Computed values

cadmium germanium nitride (R3m) | rev-vdW-DF2 | volume 13.6 Å^3/atom
WCr₂ (Fd3̄m) | r2SCAN meta-GGA | volume 12.9 Å^3/atom
Ba2MgAl7 (P-4m2) | revTPSS | volume 23.7 Å^3/atom
In₂GaN₃ (P3̄m1), pressure: 20 GPa | PET-MAD-S 1.6 (machine-learned potential) | volume 10.6 Å^3/atom